Calculated properties

When LiCaTeI (R3m) is calculated with DFT (LDA), the electron effective mass is 0.32 electron masses. We ran N12 on Ba2CaSe3 (P-3m1, No. 164) and found that its electron effective mass is 0.41 electron masses. We ran TASK on Cl6CsPb2Tl (R3, No. 146) and found that its electron effective mass is 1.69 electron masses. We ran DFT (LDA) on CaMg2Sb2 (P-3m1) (+2% biaxial strain in the (0001) plane) and found that its electron effective mass is 0.29 electron masses. We ran TASK on C6Si5Sn (Pmm2, No. 25) and found that its electron effective mass is 0.27 electron masses. We ran MS1 on B2Ga3P5 (Imm2, No. 44) and found that its electron effective mass is 0.32 electron masses. When Cs2KAc3Te6 (C2/m) is calculated with r2SCAN+D3(BJ)-ATM (remark: doubtful), the electron effective mass is 0.51 electron masses. We ran r2SCAN+rVV10 on BeMn2O3 (Imm2) (remark: not the ground state) and found that its electron effective mass is 0.26 electron masses.